Simulation summary

formula; symmetry; case; method; remark; average electron effective mass [m_e]; measured
ordered K0.5Li0.5HS; P-4m2, no. 115; 16 GPa; GGA-PBEsol; -; 0.26; -
Sr3HfSnO7; I4mm; -; GGA-PBE; -; 0.44; -
ScTaO4; Cmmm, no. 65; -; r²SCAN; doubtful; 0.86; -
BaPbZr2O6; I-42m; -; GGA-PBEsol; doubtful; 0.48; -
ordered W0.75Mo0.25S2; Imm2, no. 44; under uniaxial strain of -1% in the [100] direction; PBE+D3(BJ); doubtful; 0.53; -
ZnSiO3; R32; +1.5% uniaxial strain along [11-20]; GGA-PBEsol; -; 0.32; -
Ga2AlP3; Cmc2_1, no. 36; under biaxial strain of +0.8% in the (100) plane; GGA-PBEsol; doubtful: the k-points may have missed a band edge, or a crossing of bands; 0.34; -
GeSi2O6; C222, no. 21; (100) in-plane biaxial strain of +2%, no out-of-plane cell relaxation; GGA-PBEsol; -; 0.53; -
CaSnTi2O6; P4/mmm, no. 123; -; GGA-PBE; doubtful; 0.63; -
ZrPI; P3m1, no. 156; -; r2SCAN+rVV10; -; 0.77; -
ordered In0.25Sc0.25Al0.5N; P3m1, no. 156; (10-10) in-plane biaxial strain of +2%, no out-of-plane cell relaxation; rVV10; -; 0.25; -
Ca2PbSnO6; I4/m, no. 87; 6 GPa; GGA-PBE; -; 0.26; -
La2ScBiO6; Fm-3m, no. 225; -; r²SCAN; doubtful: the gap is so narrow that the bands may be inverted; 1.15; -
KBiHf2O6; Amm2, no. 38; under biaxial strain of +1.5% in the (100) plane; GGA-PBEsol; doubtful; 0.56; -
anatase-type SnO2; -; -; revPBE+D3(BJ); -; 0.22; SnO2 (P42/mnm): electron mass 0.3 m_e (density-of-states)
ordered AlP0.5As0.5; Cm, no. 8; under biaxial strain of +0.8% in the (001) plane; GGA-PBE; doubtful; 0.33; -